Computed values

hybrid DFT (HSE06) run on zircon-type ZrSiO4, vacancy-mediated chlorine diffusion on the oxygen sublattice, triply positive finished: migration barrier (in all three dimensions) = 3.37 eV, top of the highest hop in which the guest moves = 3.30 eV
PBE0 run on monoclinic ZrO2 (P21/c), Al on Zr's site next to Cl on O's site finished: transition level above valence band (0/-1) = 5.48 eV
r2SCAN with HSE06 band edges run on trigonal GaInBaF6 (P3m1) finished: n type limit below conduction band = 3.01 eV
r2SCAN+U run on Gd0.125Y0.875VO3 (Pnma), random alloy finished: volume = 11.3 Å³ per atom